First-principles data

compound	symmetry	system	functional	remark	conduction-band effective mass [m_e]
InGa₄AlN₆	P3, no. 143	-	DFT-PBEsol	-	0.17
YHI2	R3m	-	mBEEF	doubtful	0.94
Cs₄Sn₂Br₃ClI₄	C2/m, no. 12	-	DFT-PBEsol	-	0.18
RbNaPb2As2	P3m1	-	DFT-PBEsol	doubtful: the gap is so narrow that the bands may be inverted	0.24
BaSbO₃	C2/m, no. 12	-	DFT-PBEsol	doubtful	0.27
SnCd₃Se₄	I4̄2m, no. 121	-	HLE16	-	0.81
Pb₆S₅Te	C2/m, no. 12	-	AM05	doubtful	0.15
CsRb₂K₂LiBi₂	R3̄m, no. 166	-	DFT-PBEsol	doubtful: the gap is so narrow that the bands may be inverted	0.09
ZrTeS4	C2/m	sheet, 1 layer	GLLB-SC	doubtful	0.32
Hf₂Pt₂GaBi	I4̄2d, no. 122	-	DFT-PBEsol	-	0.69
Pb3Se2Br2	P-1	-	optPBE-vdW	-	0.28
ScGeBiTe₄	R3m, no. 160	freestanding sheet, layer number N = 1	r²SCAN+rVV10	-	0.51
In₂GaAs₂Sb	I4̄m2, no. 119	-	DFT-HSE06	doubtful: the gap is so narrow that the bands may be inverted	0.02
Ca₂ZnNAs	P2₁/m, no. 11	-	N12	doubtful	0.15
calcium metaniobate (CaNb₂O₆)	C2/m, no. 12	-	SG4	-	1.18
Ga₂TeSe	Pnma, no. 62	-	r²SCAN+rVV10	doubtful: the cells may be in different spin or electronic states, so their differences needn't come from the stated change	0.22
HgZn2S2Se	P3m1	-	HISS+SOC	-	0.15
BaHBr2	Pm	-	vdW-DF2	-	0.58
Nb2Co2GaSb	I-42d	-	HLE16	doubtful: the gap is so narrow that the bands may be inverted	0.17
BaVF6	R-3m	-	HISS	doubtful	7.74
ZrSe2	P63mc	sheet, 3 layers	HSE06+D3	-	0.38
SrCa3Zr4O12	P-42m	-	TM	-	0.87
CsK₂AsO₄	I4̄2m, no. 121	-	DFT-PBEsol	-	0.43
HgZn₂Te₃	Cc, no. 9	-	HSEsol	-	0.08